{"formula": "monoclinic Ga2O3", "case": "substitutional nitrogen impurity at the oxygen site, charge +2, spin 1/2, on the O site with 3 Ga at a mean 1.91 Å, about C1 symmetry, nucleus: Ga with 3 O at 1.81 to 1.84 Å and 1 N at 1.95 Å, 1.95 Å from the atom with the most spin", "xc": "HSE06", "remark": "the isotropic part lacks core polarization", "⁶⁹Ga principal hyperfine coupling constant (smallest in magnitude) [MHz]": -79.9, "⁶⁹Ga principal hyperfine coupling constant (second largest in magnitude) [MHz]": -87.4, "⁶⁹Ga A-tensor eigenvalue of largest magnitude [MHz]": -91.8}
{"formula": "wurtzite GaN", "case": "interstitial nitrogen, charge 0, spin 1/2, about Cs symmetry, nucleus: Ga with 4 N at 1.97 to 2.07 Å, 3.41 Å from the atom with the most spin", "xc": "HSE06", "remark": "the isotropic part lacks core polarization", "⁶⁹Ga principal hyperfine coupling constant (smallest in magnitude) [MHz]": -13.3, "⁶⁹Ga principal hyperfine coupling constant (second largest in magnitude) [MHz]": -13.4, "⁶⁹Ga A-tensor eigenvalue of largest magnitude [MHz]": -13.4}
{"formula": "InGaZnO4", "sg": "P2/m", "case": "substitutional platinum impurity at the gallium site, Ga and Zn ordered in rows, charge +2, spin 1/2, about C1 symmetry, nucleus: Ga with 5 O at 1.85 to 2.17 Å, 3.42 Å from the atom with the most spin", "xc": "HSE06", "remark": "the isotropic part lacks core polarization", "⁶⁹Ga principal hyperfine coupling constant (smallest in magnitude) [MHz]": 11.7, "⁶⁹Ga principal hyperfine coupling constant (second largest in magnitude) [MHz]": 12.0, "⁶⁹Ga A-tensor eigenvalue of largest magnitude [MHz]": 29.4}